DFT results

Task: estimate the PBE result for FeNiB2 (P21/m, no. 11).
Answer: D(E) averaged from about 0.4 eV below to about 0.4 eV above E_F 0.482 states/eV per atom

Q: What does PBE give for a neutral Ti-on-Cr antisite in TiCrC2 (R-3m) (28-atom cell)?
A: The D(E) averaged from about 0.4 eV below to about 0.4 eV above E_F is 0.503 states/eV per atom.

Q: What does PBE give for a neutral W-on-Ti antisite (site 4 of 4) in Ti9WGe6 (Amm2) (32-atom cell)?
A: The D(E) averaged from about 0.4 eV below to about 0.4 eV above E_F is 0.823 states/eV per atom.

Q: What does r2SCAN give for a neutral Se interstitial in Pt2S2SeTe (Pm) (24-atom cell) (remark: doubtful: the k-mesh, or the interpolation on it, may be too coarse)?
A: The D(E) averaged from about 0.4 eV below to about 0.4 eV above E_F is 0.246 states/eV per atom.

Q: What does AM05 give for sulfur-site phosphorus (P_{S}) (next to 3 W) in WVS4 (P-6m2, no. 187) (site fraction 1/16)?
A: The D(E) averaged from about 0.4 eV below to about 0.4 eV above E_F is 0.454 states/eV per atom, the spin polarisation near the Fermi level is -11.88 %, the total spin magnetic moment of the cell is 2.232 Bohr magnetons and the maximum site-projected spin moment is 0.577 Bohr magnetons.

Q: What does GFN1-xTB (tight binding) give for the neutral molybdenum vacancy (V_{Mo}) in NbMoS4 (P-6m2, no. 187) (supercell size: 24 atoms)?
A: The D(E) averaged from about 0.4 eV below to about 0.4 eV above E_F is 0.788 states/eV per atom.

Q: What does PBE+D3(BJ) give for Ga substituting for Pt (next to 6 Se) in Pt3S2Se4 (P-3m1) (1 in 12)?
A: The D(E) averaged from about 0.4 eV below to about 0.4 eV above E_F is 0.201 states/eV per atom.

Q: What does GFN1-xTB (tight binding) give for niobium-site antimony (Sb_{Nb}) in NbWS4 (R3m, no. 160) (site fraction 1/4)?
A: The D(E) averaged from about 0.4 eV below to about 0.4 eV above E_F is 0.371 states/eV per atom.

Q: What does rSCAN give for the neutral nitrogen vacancy (V_{N}) (site 1 of 2) in HfWN (P31m, no. 157) (supercell size: 27 atoms)?
A: The D(E) averaged from about 0.4 eV below to about 0.4 eV above E_F is 0.388 states/eV per atom.

Q: What does r2SCAN give for a neutral Cd-on-Mg antisite in Mg2Cd2SeTe3 (Pmmm) (32-atom cell)?
A: The D(E) averaged from about 0.4 eV below to about 0.4 eV above E_F is 0.124 states/eV per atom.

Q: What does LDA give for hafnium-site tungsten (W_{Hf}) in HfZrC (Pmn21, no. 31) (site fraction 1/8)?
A: The D(E) averaged from about 0.4 eV below to about 0.4 eV above E_F is 0.599 states/eV per atom.

Task: estimate the PW91 result for CrTiCN (R3m, no. 160) (at a (0001) biaxial strain of +2%) (remark: not the ground state).
Answer: D(E) averaged from about 0.4 eV below to about 0.4 eV above E_F 0.569 states/eV per atom, spin polarisation near the Fermi level 37.07 % and maximum site-projected spin moment 1.917 Bohr magnetons

Task: estimate the r2SCAN result for Al substituting for Ni in CoPtPdNi (Pmmm) (12.5% Al).
Answer: D(E) averaged from about 0.4 eV below to about 0.4 eV above E_F 0.807 states/eV per atom, spin polarisation near the Fermi level -64.97 %, total spin magnetic moment of the cell 28.94 Bohr magnetons and maximum site-projected spin moment 2.302 Bohr magnetons

Task: estimate the PBEsol result for Ta3Al2SiC5 (P1, no. 1).
Answer: D(E) averaged from about 0.4 eV below to about 0.4 eV above E_F 0.336 states/eV per atom

Task: estimate the PBE result for the neutral barium vacancy (V_{Ba}) (site 1 of 2) in Ba3TaTi2O9 (P-3m1, no. 164) (supercell size: 30 atoms).
Answer: D(E) averaged from about 0.4 eV below to about 0.4 eV above E_F 0.000 states/eV per atom

Task: estimate the PBEsol result for rocksalt yttrium monoselenide (Fm-3m, no. 225).
Answer: D(E) averaged from about 0.4 eV below to about 0.4 eV above E_F 0.458 states/eV per atom

Task: estimate the revPBE+D3(BJ) result for the neutral mercury vacancy (V_{Hg}) in Na2HgSn (F-43m, no. 216) (supercell size: 32 atoms).
Answer: D(E) averaged from about 0.4 eV below to about 0.4 eV above E_F 0.220 states/eV per atom

Task: estimate the PBE result for copper-site platinum (Pt_{Cu}) in CuHf2Sb3 (P-4m2, no. 115) (site fraction 1/4).
Answer: D(E) averaged from about 0.4 eV below to about 0.4 eV above E_F 0.528 states/eV per atom

Task: estimate the WC result for silicon-site tin (Sn_{Si}) in Hf2CSi (Imm2, no. 44) (12.5% Sn-doped).
Answer: D(E) averaged from about 0.4 eV below to about 0.4 eV above E_F 0.619 states/eV per atom

Q: What does PBEsol give for the neutral platinum vacancy (V_{Pt}) in Pt2Pd2GeSi (Pmmm, no. 47) (supercell size: 24 atoms)?
A: The D(E) averaged from about 0.4 eV below to about 0.4 eV above E_F is 0.333 states/eV per atom.

Q: What does PW91 give for Bi substituting for Si (next to 3 Ge, 2 Si and 5 W) in W3GeSi5 (Fmm2) (1 in 15)?
A: The D(E) averaged from about 0.4 eV below to about 0.4 eV above E_F is 0.197 states/eV per atom.

Task: estimate the LDA result for a neutral Si-on-W antisite (next to 2 Ge and 8 Si) in W4Ge3Si5 (Amm2) (24-atom cell).
Answer: D(E) averaged from about 0.4 eV below to about 0.4 eV above E_F 0.278 states/eV per atom

Task: estimate the optB88-vdW result for a neutral platinum antisite on the germanium site (Pt_{Ge}) (7-fold site) in PtPdGe2 (P21, no. 4) (supercell size: 32 atoms).
Answer: D(E) averaged from about 0.4 eV below to about 0.4 eV above E_F 0.356 states/eV per atom

Task: estimate the PBEsol result for Pt (platinum).
Answer: D(E) averaged from about 0.4 eV below to about 0.4 eV above E_F 1.488 states/eV per atom

Q: What does PBE+D3(BJ) give for Mg10InAs (Amm2, no. 38)?
A: The D(E) averaged from about 0.4 eV below to about 0.4 eV above E_F is 0.400 states/eV per atom.

Task: estimate the PBEsol result for tellurium-site bromine (Br_{Te}) (7-fold site) in Rh3Te2 (Cmcm, no. 63) (25% Br-doped).
Answer: D(E) averaged from about 0.4 eV below to about 0.4 eV above E_F 0.716 states/eV per atom

Q: What does PBE+D3(BJ) give for Ti3SnS8 (P-3m1)?
A: The D(E) averaged from about 0.4 eV below to about 0.4 eV above E_F is 0.198 states/eV per atom.

Q: What does PBEsol give for Pt4GeSi3 (Pm)?
A: The D(E) averaged from about 0.4 eV below to about 0.4 eV above E_F is 0.259 states/eV per atom.

Task: estimate the r2SCAN result for silicon-site arsenic (As_{Si}) (3-fold site) in WRuSi (P31m, no. 157) (site fraction 1/9) (remark: doubtful: the average over energy may be far from the value at the Fermi level itself, and can even change the other way).
Answer: D(E) averaged from about 0.4 eV below to about 0.4 eV above E_F 0.803 states/eV per atom

Task: estimate the LDA result for yttrium-site zirconium (Zr_{Y}) in YCuAsP (P4/nmm, no. 129) (site fraction 1/8).
Answer: D(E) averaged from about 0.4 eV below to about 0.4 eV above E_F 0.186 states/eV per atom

Task: estimate the LDA result for the neutral calcium vacancy (V_{Ca}) in CaCuP (P63/mmc, no. 194) (supercell size: 24 atoms).
Answer: D(E) averaged from about 0.4 eV below to about 0.4 eV above E_F 0.232 states/eV per atom

Task: estimate the PBE result for silicon-site gallium (Ga_{Si}) in PbSiGe2 (P-4m2, no. 115) (site fraction 1/8) (remark: doubtful).
Answer: D(E) averaged from about 0.4 eV below to about 0.4 eV above E_F 0.148 states/eV per atom